First-principles data

the gas-phase dissociative ionization e⁻ + SiCpF2 → SiF2⁺ + Cp + 2 e⁻ | CCSD(T)//ωB97X-D3(BJ) (remark: not checked against measurements) | thermochemical threshold at 0 K: 11.79 eV
[Cu(SO4)(OH)(H2O)3]⁻ anion in water, square pyramidal, doublet, ligand bound by 1 sulfuryl O; ligand, in any protonation state: sulfate | B3LYP-D4/C-PCM with no outer waters | highest harmonic vibrational frequency: 3822 cm⁻¹
SiMe3(NMe2) adsorbed on amorphous SiO2 with 4.1 OH per nm², non-dissociative adsorption, θ = 0.69 nm⁻² | r2SCAN+rVV10 (remark: one small patch, and a learned potential made the glass; the surface is metastable, as it has a lower form) | minimum H-bond length, surface O-H···N (H···acceptor distance): 1.51 angstrom | largest change in Si-N bond length on adsorption: 0.062 angstrom | largest change in C-N bond length on adsorption: 0.023 angstrom | largest change in Si-C bond length on adsorption: -0.018 angstrom
Si-terminated Mo3Si(110) with one Mo atom 2.4 Å below the surface replaced by Ru | BEEF-vdW on rescaled rev-vdW-DF2 geometries (remark: the same calculation in rev-vdW-DF2 missed its lab check on pure metals) | substitution energy E_sub (Ru on the Mo site, elemental solid reference states): 0.29 eV | E_segr from a like site at 4.1 Å depth to this site (negative if exothermic): -0.14 eV